compound	symmetry	case	theory	remark	result
one chlorine atom on suspended defect-free monolayer 1H-MoS₂	-	activated complex for permeation	RPBE-D3(0) on r2SCAN+rVV10 geometries	bonds of the sheet break open; new bonds form within the sheet	magnetic moment from the integrated net spin density 1 μ_B
amorphous InGaZnO_x (In/Ga/Zn molar ratio 10/1/1)	-	In atom (bonded to 5 O; 3.45 Å from the defect) at interstitial H (charge -1; as a hydroxyl; nearest metals In at 2.6 Å, In at 2.6 Å, In at 2.7 Å, In at 2.8 Å and In at 3.1 Å)	HSE06 on r2SCAN geometries	such values missed their lab check, which had only other elements; a learned potential made the glass; it may ionize in a larger cell; metals trap two of the electrons, and in HSE06 such forms are almost never as stable as charge +1	¹¹⁵In NQCC (C_Q) 261 MHz
intermetallic Al₃Ti	No. 139	freestanding 0.91 nm (112) film, D0₂₂ structure, 4 atomic layers, 300 K, current along [111̄]	RPBE on rescaled r2SCAN geometries	not checked against measurements; functionals differ widely on its moments	ballistic conductance per unit width 5.21 G₀/nm; ballistic conductance per unit area 0.436 ×10¹⁵ S/m²; ballistic conductance per unit area relative to bulk 0.867; σ/σ_bulk (same constant τ) 0.563
wurtzite ZnO	-	substitutional arsenic impurity at the oxygen site, M_tot = 0 μ_B at q = +5, M_tot = 1 μ_B at q = +4, metastable state at q = +5	HISS	it has rearranged away from the named sites; one charge is never the lowest (negative U); the same atoms are lower as another defect; an unsure charge correction	configuration coordinate displacement ΔQ for the +5/+4 transition 12.52 amu^½ Å; maximum atomic displacement between charge states +5 and +4 1.18 angstrom
isolated Ag atom dissolved in a-SiOₓ of composition x = 1.5	-	q = +1 e, averaged over the simulation cells	HSE06 on r2SCAN geometries	not checked against measurements; the glass is a bond-switching model	migration barrier over 10 Å from the lowest-energy site 0.33 eV
β-Si₃N₄(0001) slab terminated by 6.0 NH₂ and 6.0 NH per square nanometer of surface	-	C atom (in C8H8O2Ru; bonded to H, 2 C and Ru; C-C 1.43 to 1.51 Å, C-Ru 2.23 Å; one of 2 alike) of the adsorbed product of the step Ru(chd)(CO)3 → Ru(chd)(CO)2* + CO (chd = 1,3-cyclohexadiene), θ = 0.67 nm⁻²	PBEsol ΔSCF on r2SCAN+rVV10 geometries	not checked against measurements; the product may have lower forms	core-level C 1s binding-energy shift (relative to C bonded to H, 2 C and Ru in gaseous Ru(chd)(CO)3, C-C 1.43 to 1.51 Å, C-Ru 2.22 Å) -2.18 eV
amorphous InGaZnO_x (In/Ga/Zn molar ratio 1/4/1)	-	Ga atom (bonded to 4 O; 3.33 Å from the defect) at an O vacancy holding two H (charge +2; as one H on metal and a hydroxyl; the missing O was bonded to 1 In, 1 Ga and 2 Zn; nearest metals Zn at 1.9 Å, Zn at 2.0 Å, Ga at 2.2 Å, In at 2.4 Å and Ga at 3.5 Å)	DFT (r2SCAN)	such values missed their lab check; a learned potential made the glass; the structure isn't a minimum in HSE06	⁷¹Ga QCC (C_Q) -4.7 MHz; η (EFG) 0.66
polar o-HfO₂ with 6.25% of the cations replaced by Ag and 4.69% of the O sites left vacant as compensation	-	zero stress, single Hf₃₀Ag₂O₆₁ SQS, homogeneous polarization switching via Pbcm, O ions crossing the cation planes	DFT (PBEsol)	not checked against measurements	ferroelectric switching energy barrier 175.4 meV per formula unit; energy of the polarization-reversed state with respect to the starting state, for a fixed dopant arrangement 18.1 meV per formula unit; c-axis spontaneous polarization, half the polarization change on switching 64.6 μC/cm²
RuSi (ruthenium silicide)	No. 221	Hf dissolved, rich limits from the elemental reference phases or the onset of spontaneous vacancy formation, neglecting secondary compound phases	PBEsol on r2SCAN geometries	the same calculation in r2SCAN missed its lab check; may not be converged with the cell's size; this route is in doubt	Q (V_Ru mechanism, equilibrium, Ru-rich, from the most stable site) 7.38 eV; equilibrium activation energy for diffusion by the Ru vacancy mechanism, relative to its most stable site (Si-rich limit) 4.62 eV
lithium and tantalum co-doped AlN, rocksalt phase, at 4.17% and 4.17% of the cation sites, respectively	-	zero stress, one Al₄₄Li₂Ta₂N₄₈ special quasirandom structure (SQS)	DFT (r2SCAN)	not checked against measurements	a lattice parameter 4.069 angstrom
otherwise H-passivated Ge(001)-2×1 surface	-	reaction CH2CH(CH3)2* → H* + CH2C(CH3)2(g) (β-hydride elimination; the group's β H atom goes to the Ge atom that bore the alkyl) at the two atoms of one dimer (Ge-CH2CH(CH3)2 and Ge-H), 2.56 nm² simulation cell	HSE06-D3(BJ)//r2SCAN+rVV10 with a CCSD(T) cluster correction	not checked against measurements	reaction energy to the separated products 1.46 eV; energy change of reaction up to the adsorbed products 1.13 eV; desorption energy of the volatile product 0.33 eV
SiH3SiHSiH3 adsorbed on Si-terminated Mo3Si(110) precovered with 3.7 PF3 per nm²	-	1.35 nm² cell	RPBE//rev-vdW-DF2	the same calculation in rev-vdW-DF2 missed its lab check on clean surfaces; the layer rearranges into a higher form than its reference, and a lower one may exist; an adsorbate has partly split	adsorption energy penalty vs. the clean surface (positive = weaker binding) 1.54 eV
vacuum-separated Hf₀.₅Zr₀.₅O₂ (111) slab containing 5 cation layers and constructed from the monoclinic structure (space group P21/c)	-	alternating Hf/Zr layers, coverage of 4 HF per 49 Å² surface cell on each side	one-shot HSE06 on r2SCAN+rVV10 orbitals and geometries	not checked against measurements; sensitive to the arrangement of H	ionisation potential shift relative to the clean slab (measured from the bulk valence band maximum, averaged over the two faces) 0.58 eV
excess chlorine atom in a-Ta₅₀Si₂₀N₃₀	-	ensemble average over cells, no zero-point contribution	DFT (r2SCAN)	not checked against measurements; a site's energy may be too low, if the glass itself settled; a most stable site has a host atom moved to another place, and a lower one may have been missed; a lower path may have been missed; the glass itself settled at a site, which makes this unsure; the chain of hops may not join up in DFT; for H in metallic glasses such barriers are mostly above the measured ones; a learned potential made the glass	activation barrier for diffusion 4.13 eV
intermetallic Ni₂Al₃	No. 164	D5_13, tensile loading in the [21̄1̄0] direction under uniaxial stress	DFT (r2SCAN)	this method missed its lab check; in r2SCAN an instability sets in before the peak	tensile σ_ideal (first true-stress peak) 27.4 GPa; ideal strength to Young's modulus ratio 0.115
amorphous InZnO_x (In/Zn = 5/1)	-	O atom (of a hydroxyl; neighbours In at 2.27 Å (which has 5 O), In at 2.39 Å (6 O), In at 2.43 Å (6 O); H at 0.976 Å; 0.98 Å from the defect) at interstitial H (charge +1; as a hydroxyl; nearest metals In at 2.4 Å, In at 2.5 Å, In at 2.6 Å, In at 2.8 Å and In at 3.3 Å), 1 eV broadening, energies calibrated against the measured ZnO peak	LAK with a full core hole on r2SCAN geometries	not checked against measurements; a learned potential made the glass	absolute height of the 1st of 2 peaks in the oxygen K-edge absorption spectrum 1.26 Mb; absolute height of the 2nd of 2 peaks in the oxygen K-edge absorption spectrum 0.89 Mb
clean TiN(100) surface	-	N atom (bonded to 2 C and Si, and to Ti of the surface) of intact adsorbed SiH3(NMe2), θ = 0.86 nm⁻²	PBEsol ΔSCF on r2SCAN+rVV10 geometries	not checked against measurements; the hole is probably overscreened in this small cell	core-level N 1s binding-energy shift (relative to N bonded to 2 C and Si in gaseous SiH3(NMe2), after adding the adsorbate-free surface's work function) -1.76 eV
oxidative addition Ru(C₆H₆)(g) + PH₃(g) → RuH(C₆H₆)(PH₂)(g)	-	-	r2SCAN-D4//ωB97X-D3(BJ) (ωB97X-V for some structures)	the same calculation in ωB97M-V missed its lab check on transition metals' reaction enthalpies	molar reaction enthalpy Δ_rH at T = 298 K -250.8 kJ mol⁻¹
vapor-phase ligand metathesis of SiH₂F₂ with BH₃ giving SiH₃F and BH₂F	-	-	ωB97M-V//ωB97X-D3(BJ)	-	Eckart tunnelling factor κ at 100 °C for the highest TS 1; Eckart tunnelling factor κ at 200 °C for the highest TS 1; Eckart tunnelling factor κ at 300 °C for the highest TS 1; Eckart tunnelling factor κ at 400 °C for the highest TS 1
amorphous Al₂O₃ sandwiched between TaN(001) electrodes with 4.8 additional O atoms/nm²	-	Al atom (bonded to 5 O at 1.90 to 1.97 Å and 1 F at 1.91 Å; bonded to the added F; 4.0 Å into the amorphous Al2O3 from the electrode's outer plane) at F on O's site (2.1 Å into the amorphous Al2O3 from the electrode's outer plane) in a stack	r2SCAN ΔSCF	atoms' shifts narrowly missed their lab check; one small model of the interface; the stack has a lower, rebuilt form; the frozen core made Al's shifts 12% off in test molecules	XPS binding-energy shift of Al 2p from the same atom's defect-free value 0.50 eV
hydroxylated α-Al₂O₃(0001) with 15.3 bridging OH per nm²	-	reaction O-H* + Nb(OEt)5 → O-Nb(OEt)4* + EtOH (first ligand exchange), computational cell spanning 1.37 nm^2	r2SCAN+rVV10	-	TS bond length of the new H-O bond 1.66 angstrom; TS bond length of the new Nb-O bond 2.11 angstrom; TS bond length of the scissile O-H bond 0.99 angstrom; TS bond length of the scissile Nb-O bond 1.98 angstrom; saddle-point imaginary-mode frequency (lower bound) 1068 cm-1
SiHI2 adsorbed on Si-terminated C54-TiSi2(111) precovered with 3.7 N(CH3)2 per nm²	-	1.36 nm² cell	r2SCAN+rVV10//rev-vdW-DF2	the same calculation in rev-vdW-DF2 missed its lab check on clean surfaces; the layer rearranges into a higher form than its reference, and a lower one may exist	formation energy E_f with respect to gaseous HI, SiH₄ and H₂ -1.85 eV; adsorption energy penalty vs. the clean surface (positive = weaker binding) 0.60 eV
wurtzite GaN	No. 186	germanium–lithium complex (Ge(Ga)–Li(Ga)), charge +1, spin 1, about C1 symmetry, nucleus: Ga with 4 N at 1.92 to 1.95 Å, 3.88 Å from the atom with the most spin	hybrid DFT (HSE06)	the isotropic part lacks core polarization	⁶⁹Ga A-tensor eigenvalue of least magnitude -51.1 MHz; gallium-69 hyperfine parameter along the principal axis of second-strongest coupling -52.9 MHz; ⁶⁹Ga A-tensor eigenvalue of largest magnitude -53.4 MHz
amorphous InGaZnO_x (In/Ga/Zn molar ratio 1/1/2)	-	O atom (bonded to 1 In and 2 Ga; 2.84 Å from the defect) at interstitial H (charge -1; as a hydroxyl; nearest metals Zn at 2.5 Å, Zn at 2.6 Å, Ga at 2.7 Å, In at 2.9 Å and Zn at 3.0 Å)	DFT (r2SCAN)	not checked against measurements; a learned potential made the glass; metals trap two of the electrons, and in HSE06 such forms are almost never as stable as charge +1; includes a lasting rearrangement of the glass; without the cell's charged background, about 0.2 eV higher per unit of positive charge; with the core hole its sign may differ	O 1s binding energy shift without final-state effects, relative to the O average in the defect-free film 0.53 eV; O 1s binding energy shift in the initial-state approximation, relative to the same atom without the defect -0.10 eV